Relaxed structures from a DFT study of Mn on Ge's site at the 90° Shockley partial in Ge (Fd-3m)

They can include metastable forms and reference structures, such as a clean host or a free molecule. Learned potentials proposed many of the starting structures, and made any amorphous part.

The defect in the dipole's cell (Ge575Mn, charge +1, net moment 4 μB), relaxed in r2SCAN:
576
Lattice="19.6782 -19.7375 0.0104 21.9969 19.7375 -0.0297 0 0 16.0607" pbc="T T T"
Ge 20.5 -16.857 0.03
Ge 22.785 -16.026 0.022
Ge 15.732 -13.558 0.022
Ge 22.687 -13.568 0.012
Ge 18.052 -12.737 0.019
Ge 24.968 -12.71 0.004
Ge 11.012 -10.292 0.022
Ge 18.017 -10.266 0.011
Ge 20.338 -9.453 0.004
Ge 20.366 -6.987 -0.001
Ge 15.731 -6.154 0
Ge 8.613 -6.146 0.014
Ge 8.527 -3.669 0.005
Ge 15.835 -3.683 -0.001
Ge 36.254 -3.72 0.038
Ge 3.823 -2.882 0.033
Ge 31.771 -2.863 0.046
Ge 18.534 -0.42 0
Ge 7.677 2.916 -0.001
Ge 21.168 2.874 -0.01
Ge 35.514 2.858 0.023
Ge 14.366 3.023 0.01
Ge 30.703 3.53 0.044
Ge 23.518 3.697 -0.015
Ge 37.828 3.71 0.008
Ge 16.668 3.771 -0.005
Ge 30.678 6.051 0.025
Ge 16.726 6.211 -0.001
Ge 23.622 6.161 -0.009
Ge 33.011 6.941 0.003
Ge 19.032 7.014 -0.008
Ge 25.965 6.965 -0.007
Ge 25.99 9.437 -0.003
Ge 19.045 9.466 0.002
Ge 14.45 10.27 0.012
Ge 21.351 10.285 -0.006
Ge 28.323 10.25 0.012
Ge 14.407 12.712 0.042
Ge 21.308 12.746 0.001
Ge 28.292 12.732 0.002
Ge 16.685 13.562 0.015
Ge 23.616 13.562 -0.002
Ge 23.512 16.024 0.004
Ge 18.851 16.854 0.021
Ge 3.489 -0.417 0.097
Ge 38.189 -0.423 0.061
Ge 1.123 0.413 0.056
Ge 7.952 0.447 0.08
Ge 35.82 0.387 0.074
Ge 13.931 0.645 0.269
Mn 31.014 -0.472 0.389
Ge 11.61 0.65 1.304
Ge 11.048 3.003 1.84
Ge 12.197 -6.082 1.947
Ge 12.233 -3.576 1.878
Ge 28.991 -0.631 1.889
Ge 24.378 0.398 1.907
Ge 8.718 7.063 1.934
Ge 17.041 -16.843 2.044
Ge 19.339 -16.016 2.038
Ge 19.229 -13.557 2.026
Ge 26.124 -13.529 1.998
Ge 14.541 -12.75 2.033
Ge 21.532 -12.741 2.018
Ge 14.519 -10.265 2.018
Ge 21.49 -10.284 2.01
Ge 28.373 -10.251 1.972
Ge 23.791 -9.461 2.005
Ge 30.689 -9.497 1.992
Ge 9.843 -9.437 2.031
Ge 16.853 -9.444 2.022
Ge 30.667 -7.076 1.989
Ge 16.88 -6.967 2.021
Ge 23.809 -7.014 1.999
Ge 9.844 -6.927 2.018
Ge 19.223 -6.161 2.011
Ge 26.115 -6.219 1.985
Ge 32.928 -6.2 2.048
Ge 26.186 -3.78 1.98
Ge 5.029 -3.692 2.045
Ge 19.331 -3.693 2.011
Ge 28.485 -3.021 1.978
Ge 21.681 -2.873 1.993
Ge 7.352 -2.83 2.049
Ge 14.677 -2.813 1.984
Ge 21.994 -0.419 1.972
Ge 17.498 0.427 2.028
Ge 39.356 0.429 2.024
Ge 4.265 2.885 2.024
Ge 17.728 2.887 2.006
Ge 24.687 2.854 1.974
Ge 27.088 3.628 1.961
Ge 34.28 3.642 2.031
Ge 20.051 3.708 1.998
Ge 6.512 3.765 1.984
Ge 13.278 3.899 1.991
Ge 27.147 6.114 1.984
Ge 34.21 6.128 2.014
Ge 20.153 6.169 1.999
Ge 13.302 6.306 2.002
Ge 29.51 6.903 2.032
Ge 15.61 7.046 2.005
Ge 22.474 6.993 1.996
Ge 29.517 9.414 2.016
Ge 15.605 9.479 2.014
Ge 22.503 9.458 2.003
Ge 17.899 10.296 2.006
Ge 24.826 10.274 2.001
Ge 17.849 12.745 2.012
Ge 24.794 12.744 2.007
Ge 20.142 13.565 2.009
Ge 27.116 13.574 2.009
Ge 20.03 16.019 2.012
Ge 22.318 16.849 2.008
Ge 22.004 19.313 2.02
Ge 32.85 -3.741 2.064
Ge 35.109 -2.894 2.055
Ge 34.634 -0.455 2.098
Ge 15.182 -0.381 2.08
Ge 4.666 0.431 2.102
Ge 31.943 2.736 2.093
Ge 7.081 -0.358 2.204
Ge 32.148 0.255 2.465
Ge 11.743 -0.355 3.608
Ge 27.817 0.339 3.819
Ge 11.128 -2.764 3.912
Ge 25.454 -0.439 3.916
Ge 9.893 3.851 3.863
Ge 9.875 6.276 3.918
Ge 20.511 -16.85 4.047
Ge 22.793 -16.014 4.041
Ge 15.748 -13.554 4.039
Ge 22.688 -13.561 4.027
Ge 18.064 -12.733 4.035
Ge 24.978 -12.734 4.017
Ge 11.01 -10.294 4.038
Ge 18.027 -10.267 4.026
Ge 24.935 -10.289 4.01
Ge 20.347 -9.453 4.019
Ge 27.229 -9.474 3.99
Ge 13.339 -9.421 4.017
Ge 20.377 -6.989 4.014
Ge 27.228 -7.047 3.996
Ge 13.351 -6.917 3.991
Ge 29.539 -6.314 4.001
Ge 22.696 -6.165 4.005
Ge 8.681 -6.057 4.036
Ge 15.713 -6.125 4.026
Ge 29.549 -3.912 3.989
Ge 22.804 -3.704 3.998
Ge 36.286 -3.73 4.039
Ge 15.789 -3.642 4.031
Ge 8.666 -3.535 4.03
Ge 3.795 -2.889 4.042
Ge 18.184 -2.858 4.019
Ge 25.13 -2.891 3.979
Ge 38.261 -0.418 4.025
Ge 1.138 0.422 4.037
Ge 20.889 0.418 4.011
Ge 35.912 0.417 3.995
Ge 28.235 2.783 3.979
Ge 14.301 2.912 3.975
Ge 21.181 2.875 3.999
Ge 35.539 2.874 4.033
Ge 7.625 3.015 4.018
Ge 16.613 3.718 4.007
Ge 23.534 3.693 3.981
Ge 37.849 3.719 4.025
Ge 16.703 6.175 4.009
Ge 23.634 6.163 3.994
Ge 33.013 6.937 4.025
Ge 19.013 6.992 4.004
Ge 25.981 6.969 3.988
Ge 12.164 7.071 4.007
Ge 19.035 9.447 4.007
Ge 12.151 9.492 4.01
Ge 26.008 9.452 4.001
Ge 14.452 10.284 4.015
Ge 21.341 10.273 4.01
Ge 28.346 10.286 4.011
Ge 14.418 12.722 4.03
Ge 21.299 12.734 4.014
Ge 28.338 12.786 4.01
Ge 16.7 13.557 4.021
Ge 23.605 13.553 4.012
Ge 23.494 16.013 4.014
Ge 18.878 16.855 4.019
Ge 3.468 -0.424 4.051
Ge 18.513 -0.404 4.074
Ge 14.039 0.448 4.059
Ge 30.692 3.504 4.09
Ge 30.678 6.035 4.055
Ge 31.779 -3.008 4.156
Ge 8.046 0.626 4.307
Ge 31.36 -0.639 4.712
Ge 10.358 0.636 5.345
Ge 28.992 -0.626 5.703
Ge 24.377 0.409 5.947
Ge 10.928 2.978 5.871
Ge 19.232 -13.558 6.047
Ge 26.123 -13.515 6.039
Ge 14.56 -12.733 6.043
Ge 21.535 -12.738 6.038
Ge 14.528 -10.255 6.023
Ge 21.495 -10.278 6.03
Ge 28.384 -10.263 5.993
Ge 23.798 -9.454 6.016
Ge 30.685 -9.465 6.027
Ge 9.839 -9.441 6.043
Ge 16.86 -9.441 6.03
Ge 16.889 -6.971 6.022
Ge 23.819 -7.002 6.014
Ge 30.678 -7.044 6.029
Ge 9.841 -6.936 6.041
Ge 19.229 -6.162 6.018
Ge 26.126 -6.197 6.001
Ge 12.189 -6.087 6.014
Ge 26.197 -3.754 5.995
Ge 5.01 -3.713 6.039
Ge 19.342 -3.699 6.014
Ge 12.218 -3.584 5.987
Ge 28.506 -3.003 5.974
Ge 21.689 -2.871 6.003
Ge 7.313 -2.824 6.027
Ge 22.023 -0.42 5.997
Ge 34.955 -0.427 6.046
Ge 39.396 0.425 6.027
Ge 4.269 2.897 6.04
Ge 17.715 2.882 6.017
Ge 24.669 2.865 5.989
Ge 13.239 3.743 5.992
Ge 20.048 3.701 6.003
Ge 27.052 3.656 5.972
Ge 6.523 3.787 6.047
Ge 27.132 6.133 5.997
Ge 13.272 6.189 5.998
Ge 20.15 6.166 6.01
Ge 34.238 6.151 6.032
Ge 29.487 6.936 6.028
Ge 8.734 7.042 5.953
Ge 15.574 7.006 6.011
Ge 22.477 6.982 6.004
Ge 22.501 9.448 6.013
Ge 29.507 9.433 6.02
Ge 15.587 9.453 6.02
Ge 17.891 10.264 6.013
Ge 24.825 10.26 6.011
Ge 17.854 12.711 6.015
Ge 24.787 12.73 6.016
Ge 20.142 13.559 6.022
Ge 27.106 13.556 6.016
Ge 20.041 16.017 6.026
Ge 22.33 16.85 6.026
Ge 22.062 19.322 6.032
Ge 17.038 -16.85 6.068
Ge 19.338 -16.021 6.06
Ge 32.975 -6.256 6.073
Ge 32.945 -3.834 6.117
Ge 35.166 -2.903 6.051
Ge 14.632 -2.811 6.063
Ge 6.798 -0.386 6.138
Ge 4.493 0.428 6.087
Ge 17.329 0.435 6.083
Ge 32.018 2.777 6.133
Ge 34.329 3.677 6.055
Ge 14.902 -0.344 6.196
Ge 32.671 0.375 6.475
Ge 10.224 -0.391 7.626
Ge 27.955 0.343 7.796
Ge 10.848 -2.803 7.921
Ge 25.532 -0.433 7.919
Ge 9.893 3.836 7.911
Ge 22.697 -13.558 8.046
Ge 24.976 -12.695 8.037
Ge 18.021 -10.264 8.043
Ge 24.946 -10.251 8.028
Ge 13.344 -9.449 8.031
Ge 20.342 -9.447 8.036
Ge 27.248 -9.436 7.998
Ge 13.375 -6.961 8.004
Ge 20.371 -6.983 8.031
Ge 27.266 -6.994 8.008
Ge 15.728 -6.154 8.031
Ge 22.695 -6.161 8.021
Ge 29.573 -6.193 8.027
Ge 8.609 -6.145 8.045
Ge 36.312 -3.787 8.031
Ge 8.523 -3.669 8.036
Ge 15.833 -3.683 8.028
Ge 22.805 -3.698 8.014
Ge 29.609 -3.746 8.028
Ge 18.205 -2.873 8.02
Ge 25.138 -2.877 7.997
Ge 18.54 -0.419 8.021
Ge 38.349 -0.43 8.05
Ge 20.882 0.419 7.988
Ge 36.049 0.384 8.04
Ge 28.225 2.807 7.963
Ge 7.675 2.914 8.03
Ge 21.17 2.874 8.012
Ge 14.368 3.02 8.039
Ge 30.634 3.585 8.046
Ge 23.522 3.694 8.001
Ge 16.669 3.775 8.021
Ge 30.658 6.086 8.034
Ge 16.725 6.216 8.023
Ge 23.622 6.158 8.014
Ge 9.867 6.258 7.961
Ge 33.003 6.94 8.031
Ge 12.167 7.033 8
Ge 19.032 7.015 8.02
Ge 25.967 6.958 8.011
Ge 25.988 9.432 8.021
Ge 12.159 9.453 8.004
Ge 19.045 9.466 8.027
Ge 28.321 10.247 8.032
Ge 14.459 10.255 8.039
Ge 21.352 10.282 8.023
Ge 21.308 12.741 8.031
Ge 28.289 12.73 8.028
Ge 16.715 13.515 8.024
Ge 23.617 13.559 8.029
Ge 23.511 16.021 8.036
Ge 18.889 16.837 8.039
Ge 20.511 -16.854 8.07
Ge 22.793 -16.019 8.058
Ge 15.738 -13.559 8.058
Ge 18.056 -12.733 8.054
Ge 11.009 -10.292 8.054
Ge 3.821 -2.884 8.066
Ge 3.497 -0.418 8.14
Ge 1.139 0.415 8.11
Ge 7.944 0.445 8.114
Ge 35.533 2.825 8.068
Ge 37.834 3.712 8.053
Ge 14.43 12.686 8.069
Ge 31.918 -2.981 8.161
Ge 13.932 0.643 8.298
Ge 32.503 -0.65 8.723
Ge 11.611 0.648 9.332
Ge 34.776 -0.632 9.848
Ge 12.232 -3.576 9.908
Ge 28.789 -0.454 9.935
Ge 24.348 0.404 9.934
Ge 11.05 2.999 9.87
Ge 26.124 -13.531 10.028
Ge 21.535 -12.734 10.049
Ge 14.499 -10.295 10.047
Ge 21.498 -10.275 10.04
Ge 28.375 -10.255 10.001
Ge 30.688 -9.502 10.017
Ge 23.801 -9.442 10.035
Ge 30.676 -7.083 10.018
Ge 16.871 -6.98 10.05
Ge 23.826 -6.989 10.028
Ge 9.842 -6.926 10.048
Ge 19.214 -6.167 10.039
Ge 26.136 -6.174 10.014
Ge 12.195 -6.082 9.977
Ge 19.324 -3.697 10.038
Ge 26.226 -3.719 10.009
Ge 21.672 -2.873 10.018
Ge 28.537 -2.918 10.038
Ge 14.677 -2.812 10.013
Ge 21.976 -0.417 9.998
Ge 17.732 2.89 10.033
Ge 24.669 2.858 10.004
Ge 27.061 3.638 9.996
Ge 20.057 3.709 10.027
Ge 6.512 3.763 10.016
Ge 13.281 3.895 10.02
Ge 27.137 6.121 10.016
Ge 34.16 6.053 10.035
Ge 20.154 6.172 10.03
Ge 13.306 6.3 10.03
Ge 15.613 7.04 10.036
Ge 22.479 6.989 10.026
Ge 8.718 7.06 9.962
Ge 29.509 9.423 10.042
Ge 15.61 9.47 10.048
Ge 22.502 9.455 10.035
Ge 17.903 10.288 10.039
Ge 24.827 10.268 10.032
Ge 17.856 12.734 10.049
Ge 24.791 12.739 10.04
Ge 20.146 13.559 10.044
Ge 27.114 13.569 10.041
Ge 22.319 16.845 10.045
Ge 17.044 -16.854 10.081
Ge 19.34 -16.018 10.074
Ge 19.231 -13.558 10.059
Ge 14.503 -12.793 10.06
Ge 16.837 -9.461 10.052
Ge 9.838 -9.436 10.061
Ge 32.965 -6.292 10.111
Ge 5.025 -3.697 10.079
Ge 35.211 -3.023 10.063
Ge 7.348 -2.832 10.083
Ge 15.189 -0.381 10.108
Ge 4.66 0.429 10.147
Ge 17.506 0.43 10.053
Ge 39.353 0.416 10.089
Ge 31.707 2.767 10.124
Ge 4.266 2.883 10.058
Ge 34.171 3.53 10.051
Ge 29.495 6.919 10.058
Ge 20.034 16.011 10.05
Ge 22.004 19.309 10.075
Ge 32.947 -3.873 10.161
Ge 7.076 -0.361 10.241
Ge 31.07 0.363 10.373
Ge 11.748 -0.356 11.637
Ge 11.129 -2.764 11.942
Ge 27.662 0.373 11.926
Ge 9.893 3.847 11.891
Ge 9.875 6.27 11.946
Ge 24.975 -12.736 12.045
Ge 24.932 -10.291 12.037
Ge 20.335 -9.463 12.046
Ge 27.226 -9.476 12.014
Ge 13.332 -9.428 12.044
Ge 20.367 -6.998 12.04
Ge 27.223 -7.049 12.018
Ge 13.348 -6.922 12.019
Ge 29.532 -6.318 12.016
Ge 22.685 -6.17 12.031
Ge 29.555 -3.913 12.018
Ge 22.789 -3.71 12.021
Ge 18.181 -2.858 12.048
Ge 25.107 -2.89 12.007
Ge 25.351 -0.432 11.981
Ge 38.126 -0.436 12.034
Ge 35.699 0.34 11.98
Ge 20.887 0.418 12.047
Ge 28.171 2.805 12.042
Ge 35.475 2.819 12.041
Ge 14.304 2.912 12.005
Ge 21.181 2.875 12.034
Ge 7.626 3.011 12.048
Ge 16.616 3.717 12.039
Ge 23.535 3.692 12.023
Ge 37.799 3.681 12.041
Ge 16.705 6.174 12.043
Ge 23.634 6.162 12.031
Ge 32.996 6.924 12.049
Ge 19.014 6.994 12.039
Ge 25.982 6.966 12.03
Ge 12.165 7.062 12.033
Ge 26.008 9.449 12.037
Ge 12.153 9.479 12.033
Ge 19.033 9.452 12.048
Ge 21.341 10.273 12.045
Ge 28.346 10.282 12.048
Ge 28.338 12.782 12.043
Ge 23.603 13.551 12.048
Ge 20.508 -16.855 12.082
Ge 22.79 -16.017 12.073
Ge 15.72 -13.586 12.063
Ge 22.686 -13.564 12.057
Ge 18.041 -12.754 12.062
Ge 11.005 -10.303 12.063
Ge 18.015 -10.284 12.054
Ge 8.681 -6.058 12.067
Ge 15.71 -6.128 12.055
Ge 36.302 -3.763 12.109
Ge 15.787 -3.644 12.059
Ge 8.667 -3.536 12.061
Ge 3.79 -2.893 12.079
Ge 3.453 -0.428 12.098
Ge 18.511 -0.403 12.105
Ge 1.115 0.415 12.095
Ge 14.045 0.448 12.088
Ge 30.645 6.078 12.099
Ge 14.461 10.25 12.064
Ge 14.432 12.676 12.098
Ge 21.295 12.734 12.054
Ge 16.704 13.532 12.068
Ge 23.487 16.011 12.053
Ge 18.875 16.851 12.059
Ge 31.782 -3.009 12.157
Ge 30.604 3.577 12.158
Ge 8.051 0.623 12.338
Ge 31.238 -0.643 12.627
Ge 10.364 0.637 13.374
Ge 28.93 -0.681 13.712
Ge 10.93 2.98 13.901
Ge 14.519 -10.267 14.05
Ge 28.377 -10.271 14.017
Ge 23.785 -9.469 14.043
Ge 30.682 -9.484 14.045
Ge 30.664 -7.066 14.043
Ge 23.8 -7.02 14.039
Ge 19.224 -6.168 14.047
Ge 26.103 -6.221 14.022
Ge 12.19 -6.089 14.042
Ge 26.159 -3.785 14.012
Ge 19.336 -3.703 14.043
Ge 12.22 -3.585 14.016
Ge 28.459 -3.058 14
Ge 21.682 -2.876 14.034
Ge 21.998 -0.423 14.049
Ge 24.339 0.413 14.021
Ge 24.663 2.867 14.044
Ge 13.24 3.743 14.022
Ge 20.049 3.701 14.039
Ge 13.272 6.191 14.029
Ge 20.151 6.166 14.044
Ge 8.732 7.035 13.979
Ge 22.477 6.982 14.039
Ge 22.502 9.448 14.047
Ge 24.826 10.261 14.046
Ge 24.788 12.73 14.049
Ge 27.108 13.555 14.049
Ge 17.008 -16.862 14.085
Ge 19.315 -16.035 14.082
Ge 19.216 -13.572 14.072
Ge 26.12 -13.519 14.066
Ge 21.522 -12.751 14.065
Ge 14.542 -12.75 14.068
Ge 21.482 -10.291 14.057
Ge 9.839 -9.444 14.073
Ge 16.852 -9.45 14.058
Ge 16.884 -6.977 14.051
Ge 9.843 -6.939 14.069
Ge 32.95 -6.255 14.103
Ge 5.012 -3.715 14.071
Ge 35.111 -2.914 14.088
Ge 7.315 -2.825 14.058
Ge 14.633 -2.811 14.094
Ge 34.758 -0.456 14.107
Ge 4.5 0.427 14.116
Ge 17.33 0.434 14.117
Ge 39.258 0.401 14.067
Ge 31.969 2.736 14.116
Ge 4.27 2.895 14.068
Ge 17.716 2.881 14.05
Ge 34.285 3.649 14.067
Ge 27.047 3.658 14.053
Ge 6.523 3.784 14.076
Ge 27.13 6.135 14.051
Ge 34.216 6.131 14.054
Ge 29.485 6.939 14.091
Ge 15.578 6.997 14.051
Ge 15.59 9.442 14.069
Ge 29.506 9.434 14.066
Ge 17.888 10.272 14.06
Ge 17.844 12.724 14.076
Ge 20.133 13.566 14.062
Ge 20.025 16.028 14.074
Ge 22.317 16.852 14.066
Ge 21.976 19.316 14.07
Ge 32.877 -3.824 14.16
Ge 6.804 -0.387 14.169
Ge 14.903 -0.343 14.228
Ge 32.44 0.285 14.501
Ge 10.23 -0.39 15.654
Ge 27.999 0.282 15.864
Ge 9.895 3.839 15.94
Ge 27.231 -9.466 16.024
Ge 13.377 -6.96 16.033
Ge 27.229 -7.035 16.031
Ge 29.537 -6.276 16.042
Ge 29.559 -3.857 16.029
Ge 22.794 -3.707 16.044
Ge 25.128 -2.903 16.028
Ge 10.852 -2.803 15.95
Ge 25.544 -0.461 15.959
Ge 20.872 0.419 16.036
Ge 28.271 2.766 16.014
Ge 9.866 6.262 15.991
Ge 12.166 7.036 16.031
Ge 12.154 9.46 16.035
Ge 24.929 -10.271 16.056
Ge 13.348 -9.448 16.06
Ge 22.69 -6.172 16.05
Ge 18.207 -2.874 16.053
